Simulation summary

1. CuBe3 (P63/mmc): isotropic Eliashberg theory in PBEsol superconducting temperature by isotropic Eliashberg theory 1.1 K
2. ZrNiAl (P-62m): r2SCAN volume 15.8 Å³/atom
3. LiNbS2 (R3m): r2SCAN+rVV10, averaged at 300 K mean hole mass 0.59 mₑ
4. LiAsH2 (C2): r2SCAN electronic permittivity by r2SCAN 4.13
5. CrP2 (Cmc21): r2SCAN highest vibration at Γ, without the longitudinal shift 542 cm⁻¹, lowest optical vibration 242 cm⁻¹, root-mean-square frequency of the vibrations 327 cm⁻¹
6. LiTc2B2 (P4/mbm): PBEsol with the coupling to phonons Sommerfeld coefficient γ 6.40 mJ/(mol K²)
7. LaGaTeO6 (P312): a calculation of effective masses (r2SCAN on HSE06's structure, without spin-orbit coupling) hole mass in the lightest direction 3.27 mₑ, hole mass in the heaviest direction 3.83 mₑ, holes' distance to the next band at their edge 0.18 eV, electrons' least distance to the next band, among the states near their edge 1.33 eV, holes' least distance to the next band, among the states near their edge 0.02 eV
8. LaFeN2 (I-42d): r2SCAN volume 14.3 Å³/atom
9. NaAlO2 (I-42d): r2SCAN volume 12.1 Å³/atom
10. ordered Sr0.5Ca0.5S (R-3m): a calculation of effective masses (r2SCAN on HSE06's structure, without spin-orbit coupling) mean hole mass 0.93 mₑ, density-of-states mass of the electrons 1.06 mₑ, electron mass in the lightest direction 0.43 mₑ, electron mass in the heaviest direction 0.43 mₑ, electrons' distance to the next band at their edge 2.99 eV, density-of-states mass of the holes 1.39 mₑ
11. TcCdB4 (Pbam): a learned potential, Reuss's bound at 300 K, on a structure that the potential relaxed and DFT didn't Reuss bulk modulus at 300 K by a learned potential 209.4 GPa
12. Ga2Te11(NH2)2 (P1): HSE06+D3 formation energy -0.21 eV/atom